Calculated properties

bare GaAs(110), surface As atom (bonded to 3 Ga, and to Zr of the adsorbate; 0.2 Å below the adsorbate-free surface's top heavy atom; one of 2 alike) beside intact adsorbed ZrCl4, coverage 0.74 per nm² by HSE06 ΔSCF on r2SCAN+rVV10 geometries (remark: its lab check passed, but had no case like this) -> ΔBE(As 3d5/2) vs. the substrate peak -0.09 eV